Computed values

## trigonal titanium cobalt germanide (TiCoGe) (P31m, trigonal), Bi substitutional on Co (Bi_Co), 1 of 9 replaced
PET-OMat-S (machine-learned potential) results
substitution energy: 3.38 eV

## monoclinic ordered LaP0.8Sb0.2 (C2/m, monoclinic)
PET-OMAD-S (machine-learned potential) results
volume: 28.3 Å³/atom

## tetragonal palladium telluride (Pd2Te) (I4/mmm, tetragonal), (001) facet, 12.3 Å thick film
rev-vdW-DF2 results
density of states within about 0.2 eV of the Fermi level: 0.544 states/eV per atom

## trigonal CdZn2S2Te (P3m1, trigonal), neutral Li interstitial (Li_i), vs. pure elements, 24 atoms/cell
r2SCAN+D3(BJ) results
defect formation energy: 0.25 eV

## orthorhombic intermetallic Mg2YPd (Cmcm, orthorhombic)
PET-OMat-S (machine-learned potential) results
shear modulus (Hill average): 22.75 GPa
Young's modulus (Hill average): 60.41 GPa
Poisson's ratio (Hill average): 0.328
longitudinal speed of sound in a polycrystal: 4.414 km/s
transverse speed of sound in a polycrystal: 2.235 km/s
elastic Debye temperature: 265.3 K

## tetragonal intermetallic WRu4 (I4/m, tetragonal)
r2SCAN results
density of states within about 0.4 eV of the Fermi level: 0.959 states/eV per atom

## Ca2Pd4Ge3Si (P-4m2), neutral Ge-on-Ca antisite, 30-atom cell, from the pure elements
SevenNet-0 (machine-learned potential) results
defect formation energy: 2.46 eV

## CsSrSbBr6 (P312)
PET-MAD-S 1.6 (machine-learned potential) results
volume: 44.7 Å³/atom

## orthorhombic intermetallic TiCo6Al5 (Cmmm, orthorhombic)
r2SCAN results
volume: 11.5 Å³/atom

## CaAg3Ga3 (P21/m)
HSE06 results
remark: doubtful: it includes the strain energy of another functional's geometry
energy of formation: -0.22 eV/atom

## GaAlSb2 (I-42d), B substituting for Al, 1 in 10
HSE06 results
calculated widest gap near the Fermi level: 1.344 eV
calculated gap between filled and empty levels: 1.344 eV

## InGa2BAs4 (R3m), (11-20) surface, 9.8 Å film
PBEsol results
electron affinity: 4.27 eV

## ilmenite-type ZnSiO3 (R-3), Au substituting for Si, 1 in 8
r2SCAN results
net spin moment of the cell: 1 μB
largest spin moment on one atom: 0.368 μB

## hexagonal intermetallic La6PtMg2 (P-62m, hexagonal)
PBEsol results
energy of formation: -0.28 eV/atom

## monoclinic rubidium calcium bromide (Rb2CaBr4) (C2/m, monoclinic)
PET-MAD-S 1.6 (machine-learned potential) results
bulk modulus: 16 GPa

## tetragonal strontium gallium aluminum selenide (SrGaAlSe4) (P4/nbm, tetragonal), (100) facet, 7.7 Å thick film
r2SCAN results
electron affinity: 3.52 eV